First-principles data

formula, case, method, remark, result
"transfer of one hydrogen atom from HCOOH* to the surface, leaving HCOO*, on Ru(101̄5) initially covered with 1.8 Cp rings/nm²", supercell area of 1.69 nm², optB88-vdW//rev-vdW-DF2, the same calculation in rev-vdW-DF2 missed its lab check on clean surfaces' barriers, activation barrier relative to the adsorbed reactant 0.33 eV; reverse activation energy relative to the separately adsorbed products 1.85 eV
CH₃* → CH₂* + H* on CH₃-precovered Mo(321) (7.2 CH₃/nm²), supercell area of 1.11 nm², RPBE//rev-vdW-DF2, the search may have missed a lower arrangement of the layer, "activation barrier relative to the adsorbed reactant 0.48 eV; reverse activation energy relative to the separately adsorbed products 0.94 eV; ΔΔE_TS (covered − clean, each vs. gas phase) 0.40 eV"
CH₃CH₂I* → CH₃CHI* + H* on Rh(111) with 2.5 Me-amd per nm², "1.57 nm² cell, Me-amd: N,N'-dimethylacetamidinate", rev-vdW-DF2, "this method missed its lab check on clean surfaces' barriers; the barrier may be too high, as the path starts above the reactants' lowest state", activation barrier relative to the adsorbed reactant 1.12 eV; reverse activation energy relative to the separately adsorbed products 0.56 eV
CH₃CHCH₂* → CH₂CHCH₂* + H* on Ir(211) precovered with 7.3 CO/nm², supercell area of 1.09 nm², RPBE//rev-vdW-DF2, "the layer rearranges into a higher form than its reference, and a lower one may exist; the layer has a lower arrangement that the search missed; the barrier may be too high, as the path starts above the reactants' lowest state", activation barrier relative to the adsorbed reactant 0.59 eV